First-principles data

compound, space group, system, method, remark, result
W3Al, Pm-3n, (100) surface, r2SCAN, -, specific surface energy 3.2 J/m²
Mn2Ti3N5, R-3m, -, r2SCAN, -, crystal density 5.44 g cm⁻³; E_compound − E_competing phases 56 meV per atom; E_coh per atom 5.80 eV per atom; DOS at the Fermi level 0.20 per eV per atom
F4 K1 Nd1, Pnma, -, r2SCAN0, -, crystal density 4.82 g cm⁻³; E_compound − E_competing phases -41 meV per atom
Fr6Te2S, I4/mmm, -, "r2SCAN+rVV10, harmonic", -, "lowest Γ-point optical phonon frequency (r2SCAN, negative if imaginary) 19 1/cm; highest optical phonon frequency at the Gamma point calculated with r2SCAN without LO/TO splitting 146 1/cm; r2SCAN frequency of the softest cell-doubling mode (imaginary shown as negative) 9 1/cm; r2SCAN most negative phonon frequency (0 if no imaginary modes) 0 1/cm; highest lattice vibrational frequency from the r2SCAN meta-GGA 160 1/cm; first moment of the normalized r2SCAN phonon density of states 56 1/cm"
H4 Ir1 O4 Th3, P4/mbm, -, derived from the RPA on the volume (on r2SCAN's orbitals), -, theoretical density from the RPA equilibrium volume 10.57 g cm⁻³
CrIr2, I4/mmm, -, r2SCAN, -, net spin moment 0.0 Bohr magnetons per atom
D019 TiCo3, P63/mmc, (10-10) face, r2SCAN, -, E_vac − EF 4.3 eV
Cr1 Ga2 Sc1 Se6, P21/c, -, r2SCAN+rVV10, -, "largest site-resolved magnetic moment 2.92 μ_B; magnetization 0.00 T; lowest energy among non-FM spin configurations, referenced to FM -6 meV per magnetic atom"
Se5 Te1, C2, -, r2SCAN+rVV10, -, crystal density 5.18 g cm⁻³; E_compound − E_competing phases 1 meV per atom; E_coh per atom 2.67 eV per atom
O4 V3, I4/mmm, -, r2SCAN, the magnetic order is undecided, "largest site-resolved magnetic moment 1.61 μ_B; magnetization 0.00 T; magnitude of the spin polarization at the Fermi level 0.00 %; lowest energy among non-FM spin configurations, referenced to FM -281 meV per magnetic atom"
NaAgSn2F10·2H2O, P1, (101) face, r2SCAN, -, specific surface energy 0.2 J/m²
spinel CdCr2O4, Fd-3m, -, r2SCAN with spin-orbit coupling in second variation, -, orbital magnetic moment of the most magnetic atom (r2SCAN) -0.026 μ_B